Computed values

Crystal  Symmetry  Case  Theory  Remark  Result
Ba2MgCd3Ge4  C222  -  r²SCAN+SOC  doubtful  electronic DOS in a window of about ±0.2 eV centered on the Fermi energy 0.292 states/eV per atom
Pb3MgPtTe5  R3m  -  r2SCAN meta-GGA  -  formation enthalpy -0.44 eV per atom
Ba2AgGa  R3m  -  HSE06 hybrid DFT  -  mean atomic volume 42.5 Å3/atom
ZrPtGe2  P4/nmm  lattice fixed to that of ZrCoGe2  HSE06 hybrid DFT  -  electronic DOS in a window of about ±0.2 eV centered on the Fermi energy 0.322 states/eV per atom
La2PdCu3  Pmm2  -  MS2  doubtful: it includes the strain energy of another functional's geometry  formation enthalpy -0.32 eV per atom
InAl2As3  Pmn21  -  DFT (PBEsol)  -  bulk elastic modulus 66 GPa
InPS2Se2  P1  -  DFT (PBEsol)  -  lowest optical phonon frequency at Γ (imaginary shown as negative) 60.21 cm⁻¹; relative permittivity εr (electronic contribution, averaged over directions) 7.000; polarization-averaged long-wavelength refractive index 2.646
MgCdZn2Te3S  Cm  -  DFT (PBEsol)  -  formation enthalpy -0.56 eV per atom
KAg3ZrSe4  P-43m  +1.6% uniaxial strain along [110]  HSE06 hybrid DFT  -  mean atomic volume 30.9 Å3/atom
Hf2N2S  P-3m1  -  DFT (PBEsol)  -  mean atomic volume 13.9 Å3/atom
RbCu4S3  P4/mmm  -  DFT (PBEsol)  without LO-TO splitting  highest Γ-point phonon frequency 296 cm⁻¹
Pd7Ga  Fm-3m  -  MACE-MPA-0 (machine-learned potential)  -  bulk elastic modulus 147 GPa
Hf2Ru3Sn  P-3m1  -  PET-OMat-S (machine-learned potential)  -  lowest optical phonon frequency at Γ (imaginary shown as negative) 133.8 cm⁻¹
rock-salt HfN  -  (111) in-plane biaxial strain of +2%, no out-of-plane cell relaxation  r²SCAN+D3(BJ)-ATM+SOC  -  basal-plane ρλ 6.998 10⁻¹⁶ Ω m²; ρ × λ parallel to the c axis 7.089 10⁻¹⁶ Ω m²; strain energy per atom 18.12 meV/atom; avg. in-plane stress (+ = tension) 12.05 GPa
TiSe2I2  C2/m  on the lattice of ZrSe2I2  PET-OMat-S+D3(BJ) (machine-learned potential)  without LO-TO splitting  highest Γ-point phonon frequency 321 cm⁻¹
Y2Ga2AlSb5  R3m  -  OFR2  doubtful: it includes the strain energy of another functional's geometry  formation enthalpy -0.30 eV per atom